DFT results

* SnSiGe2O8 (C2/c): rigid-ion Morse (force field) Voigt–Reuss–Hill shear modulus 143.7 GPa, Young's modulus (Voigt–Reuss–Hill average) 366.3 GPa, highest Γ-point phonon frequency of the simulation cell 957.5 1/cm, total energy with respect to the P-1-ordered phase 0.333 meV atom⁻¹, VRH Poisson's ratio 0.275, polycrystalline longitudinal sound velocity 8.800 km s⁻¹
* AlGaInAs3 (P3m1): DFT (PBEsol) wavenumber of the lowest-lying optical phonon at the Brillouin zone centre (negative if imaginary) 43.64 1/cm
* Sn3GeSi2N8 (Pm): PET-OMAD-S+D3(BJ) (machine-learned potential) volume 13.1 Å³ per atom
* NbTaN2 (P-6m2): DFT-LDA DOS near EF (about ±0.2 eV) 0.197 states/eV per atom, average band velocity magnitude at EF 4.330 10⁵ m/s